Simulation summary

the CoCuSi4 (11-20) surface (R-3m) (3.9 Å film) was studied in DFT-PBEsol, where its mean distance to the nearest neighbour equals 2.314 Å, its distance between the film's outermost nuclei equals 2.309 Å and its shortest distance between two atoms equals 2.290 Å.
the Al3Ni2Rh (0 0 1) surface (C2/m) (6.2 Å film) was studied in DFT-PBEsol, where its mean distance to the nearest neighbour equals 2.463 Å, its distance between the film's outermost nuclei equals 4.292 Å and its shortest distance between two atoms equals 2.388 Å.
the HgMgO2 (11-20) surface (P3m1) (8.4 Å film) was studied in DFT-PBEsol, where its mean distance to the nearest neighbour equals 1.987 Å, its distance between the film's outermost nuclei equals 7.241 Å and its shortest distance between two atoms equals 1.881 Å.
Within DFT (LDA), the (10-10) surface of MnPdGe (P-62m) (16.0 Å film) is found to have a mean distance to the nearest neighbour of 2.501 Å, a distance between the film's outermost nuclei of 14.27 Å and a shortest distance between two atoms of 2.395 Å.
Within DFT-PBEsol, the (110) surface of chalcopyrite CuGaTe2 (I-42d) (6.4 Å film) is found to have a mean distance to the nearest neighbour of 2.533 Å, a distance between the film's outermost nuclei of 4.818 Å and a shortest distance between two atoms of 2.498 Å.
Within DFT-PBEsol, a slab cut parallel to the (100) plane of Si2TiZr (about 7 Å thick (on the ordered crystal's own axes), with Hf for the outermost Ti) is found to have a mean distance to the nearest neighbour of 2.510 Å, a height between the outermost atoms of 5.748 Å and a distance from a replaced site to the nearest atom of the rest of the film of 2.592 Å.
the A-type yttrium(III) oxide (11-20) surface (P-3m1) (3.6 Å film) was studied in DFT-PBEsol, where its mean distance to the nearest neighbour equals 2.108 Å, its distance between the film's outermost nuclei equals 2.051 Å and its shortest distance between two atoms equals 2.084 Å.
Within DFT-PBEsol, the alpha-molybdenum digermanide (1 0 0) surface (12.6 Å film) is found to have a mean distance to the nearest neighbour of 2.574 Å, a distance between the film's outermost nuclei of 11.63 Å and a shortest distance between two atoms of 2.539 Å.
Within DFT-PBE, the Mo2W3 (1 0 0) surface (C2/m) (19.5 Å film) is found to have a mean distance to the nearest neighbour of 2.676 Å, a distance between the film's outermost nuclei of 17.80 Å and a shortest distance between two atoms of 2.552 Å.
Within DFT-PBEsol, the CoFe (1 1 0) surface (Cmme) (9.1 Å film) is found to have a mean distance to the nearest neighbour of 2.350 Å, a distance between the film's outermost nuclei of 7.802 Å and a shortest distance between two atoms of 2.321 Å.
the Au3Mg2 (0001) surface (P-3m1) (11.2 Å film) was studied in DFT-PBEsol, where its mean distance to the nearest neighbour equals 2.694 Å, its distance between the film's outermost nuclei equals 8.982 Å and its shortest distance between two atoms equals 2.653 Å.
The (110) surface of NbP (I41md) (8.2 Å film) was studied in DFT-PBEsol, where its mean distance to the nearest neighbour equals 2.461 Å, its distance between the film's outermost nuclei equals 7.149 Å and its shortest distance between two atoms equals 2.381 Å.
Within DFT-PBE, the Hf5N6Zr (1 0 0) surface (C2/m) (14.5 Å film) is found to have a mean distance to the nearest neighbour of 2.220 Å, a distance between the film's outermost nuclei of 12.78 Å and a shortest distance between two atoms of 2.117 Å.
Within DFT-PBEsol, the Fe2PdPt (1 1 0) surface (Pmmm) (6.5 Å film) is found to have a mean distance to the nearest neighbour of 2.595 Å, a distance between the film's outermost nuclei of 4.357 Å and a shortest distance between two atoms of 2.581 Å.
A two-dimensional (2D) nanosheet of copper indium ditelluride (P-4m2) (2 layers) was studied in PBE+D3(BJ), where its mean distance to the nearest neighbour equals 2.792 Å, its height between the outermost atoms equals 9.622 Å and its mean spacing of the layers equals 5.966 Å.
the GeNiRuSi (0 0 1) surface (P21) (14.3 Å film) was studied in DFT-PBE, where its mean distance to the nearest neighbour equals 2.386 Å, its distance between the film's outermost nuclei equals 13.45 Å and its shortest distance between two atoms equals 2.291 Å.